crystal; space group; theory; result
Cr2Fe2Y; I4/mmm; r2SCAN; volume 16.1 Å³/atom
Ni2Sc3Zr2; C2/m; r2SCAN; "electric field gradient V_zz at Zr 1.35 ×10²¹ V/m²; electric field gradient asymmetry η at the zirconium nucleus 0.34; magnitude of e²qQ/h at the Zr site 5.75 MHz; highest Zr NQR frequency 1.69 MHz; electric field gradient V_zz at Ni 4.54 ×10²¹ V/m²; electric field gradient asymmetry η at the nickel nucleus 0.30"